Computed values

Compound & Space group & Method & Result \\
\hline
Rb$_2$Na$_3$CuAs$_2$ & P6$_3$/mmc & r2SCAN+rVV10 & average Bader volume of Rb 31.2 Å3; average Bader volume of Na 11.9 Å3; average Bader volume of Cu 29.9 Å3; average Bader volume of As 50.8 Å3 \\
Ta$_2$MnB$_2$ & Immm & r2SCAN meta-GGA & 400–700 nm absorption cross section per volume of a sphere in water in the small-particle limit 14 μm²/μm³; 700–1350 nm absorption cross section per volume of a sphere in water in the small-particle limit 4.5 μm²/μm³ \\
Sc$_8$C$_3$O & R$\bar{3}$m & r2SCAN meta-GGA & computed bandgap energy 0.00 eV \\
Na2ZnGeBr6 & R3 & r2SCAN+rVV10 & E_above_hull 43 meV per atom; cohesive energy 2.84 eV per atom; mass density 3.74 g/cm3 \\
TaPd$_2$Pt$_5$ & I4/mmm & r2SCAN meta-GGA & imaginary part of the dielectric constant due to interband transitions at 3 eV 18; imaginary part of the dielectric constant due to interband transitions at 5 eV 6.7 \\
Mg2ZrZn9 & R-3m & r2SCAN meta-GGA & average interband ε₂ between 800 and 2500 nm 44 \\
TaRhGa & P63/mmc & r2SCAN meta-GGA & average Bader volume of Ta 14.2 Å3; average Bader volume of Rh 17.9 Å3; average Bader volume of Ga 13.1 Å3 \\
Rb2HgGeO4 & I-4 & r2SCAN meta-GGA & energy separation between the two highest valence bands 0.29 eV \\
Li(NH$_3$)I & Cmc2$_1$ & r2SCAN+SOC & valence-band spin splitting 0.00 meV; valence-band spin-splitting coefficient α 0.11 eV Å; spin splitting of the conduction band 0.00 meV \\
Na$_2$BaRuF$_8$ & P2/m & r2SCAN meta-GGA & density of states effective mass for electrons 30 mₑ; electron effective density of states (Nc) at 300 K 4.2e+21 cm⁻³; energy separation to the next conduction band of the same spin 0.04 eV; hole mass 16 mₑ; valence-band density-of-states effective mass 16 mₑ; N$_v$ at 300 K 1.6e+21 cm⁻³ \\
Ti$_3$Zn$_2$Sn & Cmmm & r2SCAN meta-GGA & total magnetic moment per atom 0.00 Bohr magnetons per atom \\
Ba$_4$AgTlI$_2$ & P2/m & r2SCAN+rVV10 & magnetic polarization J 0.021 T; DOS spin polarization at E$_F$ 44 % \\